{"formula": "Mn4GaAl5", "sg": "C2/m", "case": "(100) surface, 11.8 Å film", "xc": "r2SCAN", "mean nearest-neighbour distance [angstrom]": 2.554, "separation of the film's two opposite outermost atomic planes [angstrom]": 10.49, "min. internuclear distance [angstrom]": 2.508}